Simulation summary

r2SCAN+rVV10 with HSE06 band edges predicts that a vacant carbon site (VC) in C4H8Li2O8 in P-1 (Wyckoff 2i, at 0.38 0.84 0.17 in direct coordinates) (remark: further charges may be stable) has a charge-state transition level (2+/0) referenced to the VBM of 1.66 eV, a charge-state transition level (2+/0) under the CBM of 4.78 eV, a charge-state transition level (0/-) referenced to the VBM of 4.97 eV, a charge-state transition level (0/-) under the CBM of 1.48 eV, a charge-state transition level (-/2-) referenced to the VBM of 5.08 eV and a charge-state transition level (-/2-) under the CBM of 1.37 eV.